DFT-HSE06 predicts that V substituting for Sb in Cu3SbSe4 (I-42m) (1 in 4) has a substitution energy E_sub of -1.17 eV.
optPBE-vdW gives C substituting for N (next to 2 Al, 1 Ga and 1 In) in InGaAl3N5 (Cm) (1 in 15) (remark: doubtful: it includes the strain energy of another functional's geometry) a substitution energy E_sub of 3.85 eV.
DFT-r2SCAN predicts that vanadium substituting for molybdenum (4-fold site) in rhombohedral Co1 Mo1 Ru1 Si3 (R3m) (1 of 6 replaced) has a substitution energy E_sub of -0.64 eV.
DFT-r2SCAN predicts that palladium substituting for titanium (Pd_Ti) in L12 TiPt3 (1 of 8 replaced) has a substitution energy E_sub of 2.70 eV.
DFT-HSE06 predicts that lead substituting for magnesium (Pb_Mg) in cubic C1 Mg1 Ti3 (Pm-3m) (1 of 7 replaced) has a substitution energy E_sub of -1.07 eV.
DFT-PBEsol gives vanadium substituting for tungsten (site 2 of 2) in orthorhombic Mo4 Ta1 W3 (Pmmm) (1 of 12 replaced) a substitution energy E_sub of -0.23 eV.
PET-MAD-S 1.6 (machine-learned potential) predicts that tin substituting for indium (Sn_In) (next to 3 P and 1 Sb) in monoclinic Ga1 In2 P2 Sb1 (Cm) (1 of 12 replaced) has a substitution energy E_sub of 0.77 eV.
optB86b-vdW predicts that hafnium substituting for titanium (Hf_Ti) in tetragonal Al8 Pd1 Ti2 (P4/mmm) (1 of 8 replaced) (remark: doubtful: it includes the strain energy of another functional's geometry) has a substitution energy E_sub of 0.02 eV.
DFT-r2SCAN gives copper substituting for magnesium (Cu_Mg) (site 1 of 3) in monoclinic Ga2 Mg3 O8 Sn1 (Cm) (1 of 6 replaced) a substitution energy E_sub of 5.07 eV.
DFT-HSE06 predicts that zirconium substituting for titanium (Zr_Ti) in tetragonal Al2 Ni4 Sc1 Ti1 (P4/mmm) (1 of 4 replaced) has a substitution energy E_sub of 0.17 eV.
BEEF-vdW gives hafnium substituting for tantalum (Hf_Ta) in wolframite-type ScTaO4 (P2/c) (1 of 4 replaced) (remark: doubtful: it includes the strain energy of another functional's geometry) a substitution energy E_sub of 0.80 eV.
DFT (LDA) predicts that P substituting for Si (next to 1 C) in GeSi6C (Amm2) (1 in 24) (remark: doubtful: it includes the strain energy of another functional's geometry) has a substitution energy E_sub of 0.20 eV.
MS-B86bl predicts that Rh substituting for Si in β-Si3N4 (P63/m) (1 in 18) has a substitution energy E_sub of 7.12 eV.
r2SCAN+rVV10 predicts that rhenium substituting for tantalum (Re_Ta) (site 2 of 2) in monoclinic O11 Sr1 Ta2 V2 (Cm) (1 of 4 replaced) has a substitution energy E_sub of 5.73 eV.
SevenNet-0+D3(BJ) (machine-learned potential) predicts that scandium substituting for zinc (Sc_Zn) in LN-type ZnTiO3 (1 of 8 replaced) has a substitution energy E_sub of -5.04 eV.
rev-vdW-DF2 predicts that zinc substituting for platinum (Zn_Pt) in skutterudite BaPt4Ge12 (1 of 8 replaced) (remark: doubtful) has a substitution energy E_sub of 1.50 eV.